Simulation summary

Ag<sub>2</sub>O<sub>4</sub>Y (space group C2/c) by r2SCAN and HSE06 => maximum polar LO phonon wavenumber 621 1/cm
SrCaMgBi2 (space group Cmc21) by r2SCAN and r2SCAN+rVV10 => maximum polar LO phonon wavenumber 256 1/cm
Al2Si2O7 (space group C2/c) by r2SCAN => maximum polar LO phonon wavenumber 1182 1/cm
Cs<sub>2</sub>Se<sub>3</sub> (space group Cmc2<sub>1</sub>) by r2SCAN and r2SCAN+rVV10 => maximum polar LO phonon wavenumber 253 1/cm
OsOCl2 (space group Immm) by r2SCAN+rVV10 and HSE06 => maximum polar LO phonon wavenumber 950 1/cm
Br<sub>3</sub>OPa (space group C2/m) by r2SCAN and r2SCAN+rVV10 => maximum polar LO phonon wavenumber 538 1/cm
BBaO<sub>5</sub>P (space group P3<sub>2</sub>21) by r2SCAN => maximum polar LO phonon wavenumber 1249 1/cm
Mn<sub>5</sub>NiO<sub>12</sub> (space group C2/m) by r2SCAN+U+rVV10 and HSE06 => maximum polar LO phonon wavenumber 717 1/cm
Be<sub>3</sub>Ge<sub>3</sub>Mn<sub>4</sub>O<sub>12</sub>S (space group P-43n) by r2SCAN+U and HSE06 => maximum polar LO phonon wavenumber 878 1/cm
VO(PO4) (space group P4/n) by r2SCAN and r2SCAN+rVV10 => maximum polar LO phonon wavenumber 1221 1/cm
KCo(HCO<sub>2</sub>)<sub>3</sub> (space group P6<sub>3</sub>22) by r2SCAN+U and HSE06 => maximum polar LO phonon wavenumber 3033 1/cm
In<sub>2</sub>Mg<sub>2</sub>SSe<sub>4</sub> (space group P-3m1) by r2SCAN and r2SCAN+rVV10 => maximum polar LO phonon wavenumber 323 1/cm